DFT results

At the r²SCAN level, trigonal NaLaEuF6 (P3, #143) shows a local magnetic moment on Eu of 6.76 μB.
At the r2SCAN+rVV10 level, EuSn3I8 (R-3m) shows an I 5p orbital occupancy per atom of 5.2 and an occupied I 5p band center relative to the valence band maximum of -3.77 eV.
At the r2SCAN+rVV10 level, orthorhombic ordered BaTe0.25Se0.5S0.25 (Imma, #74) shows an average net Bader charge per Ba atom of 1.44 e, an average net Bader charge per Te atom of -1.38 e, an average net Bader charge per Se atom of -1.44 e and an average net Bader charge per S atom of -1.49 e.
According to r2SCAN+rVV10, monoclinic Y2B6O10(OH)4·H2O (C2/c, #15) has an average net Bader charge per Y atom of 2.33 e, an average net Bader charge per H atom of 0.65 e, an average net Bader charge per B atom of 2.43 e and an average net Bader charge per O atom of -1.54 e.
According to r2SCAN + spin-orbit coupling, triclinic Pb(PF6)F (P-1, #2) has a valence-band spin-splitting energy of 0.00 meV, a k-linear spin-splitting coefficient of the valence band of 0.00 eV Å, a conduction-band spin splitting Δc of 0.00 meV and a conduction-band spin-splitting coefficient α of 0.00 eV Å.
At the r2SCAN+rVV10 level, C8H14I2N2 (Cmce) shows an electron mass parallel to the c-axis of 11 m0 and a me*[010] of 14 m0.
According to r²SCAN, orthorhombic YMn6Ga6 (Imm2, #44) has an Y 4d orbital occupancy per atom of 2.3, an occupied Y 4d band centre relative to EF of -2.65 eV, a Mn 3d orbital occupancy per atom of 5.6, an occupied Mn 3d band centre relative to EF of -2.87 eV, a Ga 4s orbital occupancy per atom of 1.2 and an occupied Ga 4s band centre relative to EF of -6.51 eV.
According to r²SCAN, tetragonal LaIr2P2 (P4/nmm, #129) has an average interband contribution to Im(ε) in the 800–2500 nm range of 21.
At the r2SCAN+U level, trigonal AcUHfO6 (P-31c, #163) shows a magnitude of the U spin magnetic moment with spin-orbit coupling of 0.83 μB and a total spin magnetic moment with spin-orbit coupling of 0.94 μB per formula unit.
According to r²SCAN, cubic ScNiCu4 (F-43m, #216) has an ε2^inter(0.5 eV) of 112, an ε2^inter(0.75 eV) of 38, an ε2^inter(1 eV) of 23, an ε2^inter(1.25 eV) of 34, an ε2^inter(1.5 eV) of 20 and an ε2^inter(2 eV) of 20.
According to r²SCAN, cubic Li2CdPb (F-43m, #216) has a ⟨V_Bader⟩(Li) of 4.3 Å3, a ⟨V_Bader⟩(Cd) of 30.6 Å3 and a ⟨V_Bader⟩(Pb) of 43.6 Å3.
At the r2SCAN+rVV10 level, monoclinic TlAgAcCl5 (C2/c, #15) shows a ΔHf of -1.83 eV per atom.